When Si: silicon with 1 Pd and 2 H added, and 1 Si removed, in charge state −1, structure cfa197 is calculated with PBEsol, the energy from the start is -0.65 eV.
When SiO2: α-quartz with 1 C, 2 O and 1 H added, and 1 Si removed, in charge state +1, structure f95644 is calculated with PBEsol, the energy from the start is -1.16 eV.